Task: estimate the PBEsol on r2SCAN+rVV10 geometries result for an M-phase (P21/c) Hf₀.₅Zr₀.₅O₂ (001) film with 6 layers of metal ions and vacuum on both sides (Hf and Zr in alternate planes, 2×1 cell, bare, doped with 1 Ti for Hf per 53 Å² cell, dopants in the second cation layer at the face with the lower vacuum level before doping) (remark: the same calculation in r2SCAN+rVV10 missed its lab check).
Answer: Ti segregation energy relative to the film centre (negative if favourable) -0.089 eV per Ti